crystal & space group & case & method & remark & result \\
\hline
orthorhombic VFeRhPt & Pmmm & - & DFT-r2SCAN & - & saturation magnetic polarisation J_s 0.37 T; P(E_F) -75 % \\
rhombohedral Cs4Ho3ErSe8 & R-3m & - & r2SCAN+rVV10 shifted to the HSE06 gap & - & refractive index for 589 nm light polarised normal to the c axis 2.46; real part of the refractive index for E ∥ c at 589 nm 2.37 \\
triclinic Hg3SnH4 & P-1 & - & DFT-r2SCAN & - & abs. cross section per particle volume (small sphere in water, 400–700 nm) 36 μm²/μm³; abs. cross section per particle volume (small sphere in water, 700–1350 nm) 5.3 μm²/μm³ \\
rhombohedral LaAuAl4Si2 & R-3m & - & DFT-r2SCAN & - & interband ε_2 averaged over 800–2500 nm 17 \\
tetragonal Y3Ru2Zn & P4/mmm & - & DFT-r2SCAN & metallic, and in good metals electrons carry most of the heat & Wiedemann–Franz electronic thermal conductivity at room temperature 43 W/m-K; B/G ratio 2.19; longitudinal wave velocity 4.51 km/s; v_t 2.40 km/s; average speed of sound 2.68 km/s; T_Debye 291 K; κ_L,min 0.69 W/m-K \\
YTaCo2Sb2 & Pmn21 & - & DFT-r2SCAN & - & bulk modulus B_0 126 GPa \\
orthorhombic TiFe6Ga & Cmmm & - & DFT-r2SCAN & - & net magnetization 1.68 Bohr magnetons per atom \\
orthorhombic TiIr3Ga2 & Cmmm & - & DFT-r2SCAN & - & Fermi-level density of states g(E_F) in the presence of SOC 0.55 per eV per atom \\
monoclinic Ge2OF5 & C2/m & - & DFT-r2SCAN & - & convex hull distance ΔE_hull 0.0 meV per atom; cohesion energy 4.23 eV/atom; mass per unit volume 4.67 g/cm³ \\
triclinic Ni3Cu2Al3 & P-1 & - & DFT-r2SCAN & - & Ni–Al nearest-neighbor distance 2.42 Å; Ni–Cu nearest-neighbor distance 2.44 Å; Cu–Al nearest-neighbor distance 2.46 Å \\
rhombohedral zinc hexafluorosilicate (ZnSiF6) & R-3 & - & DFT-r2SCAN & - & r2SCAN E_g w/o SOC 6.86 eV \\
monoclinic ZrIrZn11 & C2/m & - & DFT-r2SCAN & - & spectral extent of optical hyperbolicity 0.00 eV; interband ε_2 averaged over 800–2500 nm 50 \\
CaPa(PO4)2 & P-1 & - & r2SCAN shifted to the HSE06 gap & - & n_∞ 1.76; ε_inf 3.11; n at 589 nm 1.78; Δn (long-wavelength limit) 0.032; refractive-index anisotropy at 589 nm 0.032; reciprocal dispersive power 53 \\
tetragonal MgGa6 & P4/mmm & - & DFT-r2SCAN & - & formation energy from the elements 0.04 eV/atom \\
triclinic RuW2Se4 & P-1 & 99Ru Mössbauer spectrum & DFT-r2SCAN & - & δ(Ru) relative to metallic Ru -0.42 mm/s; electric quadrupole interaction parameter eQV_zz for ruthenium -0.26 mm/s; Ru-site V_zz -3.41 ×10²¹ V/m²; η of the EFG at Ru 0.79 \\
La3Ga5NbO14 & C2 & - & DFT-r2SCAN & elastically unstable & elastic modulus c44 32.7 GPa; elastic modulus c55 48.8 GPa; elastic modulus c66 16.4 GPa; elastic modulus c15 -5.8 GPa; elastic modulus c25 7.5 GPa; elastic modulus c35 0.4 GPa \\
orthorhombic NaGaOSe & Pmc2_1 & - & DFT-r2SCAN & - & formation energy from the elements -1.54 eV/atom \\
natrochalcite-type NaCo2Mo2O10H3 & - & - & r2SCAN+U & - & formation energy from the elements -1.67 eV/atom \\
tetragonal CaPtGaAl2 & I4mm & - & DFT-r2SCAN & - & average volume per atom 19.2 Å3/atom \\
hexagonal ScNi2Sn & P6_3/mmc & - & DFT-r2SCAN & - & worst-axis resistivity scaling figure of merit ρ_0 × λ 21.9 ×10⁻¹⁶ Ω m² \\
tetragonal Sr2AuZn4Ga3 & P-4m2 & - & DFT-r2SCAN & - & Zn–Ga nearest-neighbor distance 2.53 Å; Au–Zn nearest-neighbor distance 2.60 Å; Sr–Zn nearest-neighbor distance 3.36 Å \\
trigonal Na3BrCl2 & P-3m1 & - & DFT-r2SCAN & - & energy offset between the first and second valence bands 0.00 eV \\
Y8PtSb3Te4 & R-3m & - & r2SCAN+rVV10 & - & mean Bader basin volume V_Bader of Y 16.8 Å3; mean Bader basin volume V_Bader of Pt 38.3 Å3; mean Bader basin volume V_Bader of Sb 41.3 Å3; mean Bader basin volume V_Bader of Te 41.9 Å3 \\
tetragonal Ni12Pt3Cu & P4/mmm & - & DFT-r2SCAN & - & mean Bader basin volume V_Bader of Ni 10.4 Å3; mean Bader basin volume V_Bader of Pt 16.5 Å3; mean Bader basin volume V_Bader of Cu 10.7 Å3 \\